{"formula": "Ba2Sr3Ga5Sn", "sg": "P-6m2", "xc": "r2SCAN", "cell parameter a [Å]": 5.858, "cell parameter along the c axis [Å]": 10.70}
{"formula": "HfCoSi", "sg": "P4/nmm", "xc": "r2SCAN", "cell parameter a [Å]": 3.705, "cell parameter along the c axis [Å]": 6.320}
{"formula": "CaPd2Au4", "sg": "I4/mmm", "case": "Zn substituting for Pd, 1 in 8", "xc": "PBEsol", "density of states within about 0.4 eV of the Fermi energy [states/eV per atom]": 0.323}
{"formula": "SrPtTeO6", "sg": "P312", "xc": "r2SCAN", "volume [A^3/atom]": 14.2}
{"formula": "orthorhombic MgIrZn", "sg": "Imma", "case": "Au dopant on an Ir site (Au(Ir)), 12.5% Au doping", "xc": "r2SCAN", "density of states within about 0.4 eV of the Fermi energy [states/eV per atom]": 0.434}
{"formula": "Ta2MoSi2C5", "sg": "P3m1", "case": "Nb substituting for Ta (site 1 of 2), 12.5% Nb", "xc": "r2SCAN", "density of states within about 0.4 eV of the Fermi energy [states/eV per atom]": 0.411}
{"formula": "trigonal BaSrPt2Ga2", "sg": "P-3m1", "xc": "r²SCAN+SOC", "remark": "doubtful: it includes the strain energy of another functional's geometry", "formation energy per atom [eV per atom]": -0.85}
{"formula": "Sr2Rh4Sn3Sb", "sg": "C222", "case": "Pb substituting for Sn (5-fold site), 1 in 9", "xc": "r2SCAN", "density of states within about 0.4 eV of the Fermi energy [states/eV per atom]": 0.531}
{"formula": "monoclinic Ga4Se3S", "sg": "Cm", "case": "isolated sheet, 2-layer stack", "xc": "rev-vdW-DF2", "remark": "doubtful", "electron affinity χ [eV]": 4.37}
{"formula": "Sc4Te4Se", "sg": "C2/m", "case": "(110) surface, 11.3 Å film", "xc": "SG4", "remark": "doubtful: it includes the strain energy of another functional's geometry", "surface energy σ [J/m²]": 1.00}
{"formula": "Ruddlesden-Popper Ba2ZrO4", "sg": "I4/mmm", "case": "Sr dopant on a Zr site (Sr(Zr)), on 1 of 5 sublattice sites", "xc": "WC", "total magnetic moment per cell [μB]": 2, "largest on-site spin moment [μB]": 0.375}
{"formula": "monoclinic SbSe", "sg": "C2/m", "case": "neutral vacant Sb site (Va(Sb)), 36-atom supercell, Sb-rich conditions", "xc": "PBEsol+D3", "remark": "doubtful: it includes the strain energy of another functional's geometry", "energy of formation [eV]": 0.94}
{"formula": "orthorhombic Zr6Zn5In(001)", "sg": "Immm", "case": "6.5 Å thick", "xc": "r2SCAN", "density of states within about 0.2 eV of the Fermi energy [states/eV per atom]": 0.955}
{"formula": "cubic Fr2KYBr6(110)", "sg": "Fm-3m", "case": "12.4 Å thick", "xc": "SG4", "VBM depth below vacuum [eV]": 6.11}
{"formula": "monoclinic Zn8AlGa", "sg": "C2/m", "xc": "HSE06", "remark": "doubtful: it relaxed to a cell whose proportions differ from the given one's by over 8%", "computed E_gap [eV]": 0.00}
{"formula": "AuAg", "sg": "P-3m1", "case": "(10-11) surface, 9.6 Å film", "xc": "r2SCAN", "surface energy σ [J/m²]": 0.98}